First-principles data

Compound  Space group  Case  Functional  Result
Na4Zr3O8  P4132  -  r2SCAN meta-GGA  E_f -3.0 eV/atom
Ag7 Ga8 Mo1 S12 Te4  P1  -  r2SCAN meta-GGA  total magnetic moment per atom 0.0 μ_B/atom
Nb4MoGe5Sb5  P4/nmm  (001) surface  RPBE  hydrogen adsorption energy calculated with the RPBE functional 0.02 eV; CH3 adsorption energy (RPBE) 0.92 eV; RPBE-calculated ΔE_ads(H) − ΔE_ads(CH3) -0.90 eV
Ge1 O4 Th1  I41/amd  -  HSE06 hybrid DFT  total magnetic moment per atom 0.0 μ_B/atom
(201)-oriented Ni1 Te3 surface  P2/m  NSP calculation  r2SCAN+rVV10  work function Φ 4.9 eV
Al2TeSe2  Cc  -  HSE06 hybrid DFT  calculated minimum direct energy gap 1.94 eV; calculated band gap including spin-orbit coupling 1.84 eV
La2SnO  P3121  -  r2SCAN meta-GGA  ρ 5.67 g/cc; formation energy ΔE_cp relative to the most competing phases 57 meV/atom; E_coh 5.52 eV/atom
Br2 Ge1 Sb2  P-3m1  -  r2SCAN+rVV10  E_f -0.3 eV/atom
Br8 Cu2 Zn3  P-4  Li_Zn center  derived from HSE06, and from the study of a defect (r2SCAN+rVV10, against HSE06's band edges, with one trapped carrier's self-interaction removed)  impurity acceptor level depth, measured from the closest band edge 0.95 eV
Fe2 O10 Se3  P-1  -  r2SCAN+U  ρ 4.02 g/cc; formation energy ΔE_cp relative to the most competing phases -3 meV/atom
(0001)-oriented Pb1 Sr1 Te2 surface  P-3m1  -  r2SCAN+rVV10  surface energy σ 0.5 J/m²
PbSi23  P3m1  -  r2SCAN meta-GGA  total magnetic moment per atom 0.0 μ_B/atom